single iron adatom at a close-packed step of W(110); transition-state theory on RPBE with r2SCAN+rVV10's prefactor (remark: the same calculation in r2SCAN+rVV10 missed its lab check on barriers; the prefactor is assumed, and may be tenfold off); interlayer mass-transport rate per path, exchange mechanism, downward, at 25 °C 1.4e-12 s⁻¹; interlayer mass-transport rate per path, exchange mechanism, downward, at 100 °C 9.3e-08 s⁻¹; interlayer mass-transport rate per path, exchange mechanism, downward, at 250 °C 0.030 s⁻¹; interlayer mass-transport rate per path, exchange mechanism, downward, at 400 °C 34 s⁻¹
homogeneous gas-phase protolytic reaction between GaH2(CH3) and H2 producing GaH3 and CH4; r2SCAN-D4//ωB97X-D3(BJ); molar reaction enthalpy Δ_rH at T = 298 K -22.8 kJ mol⁻¹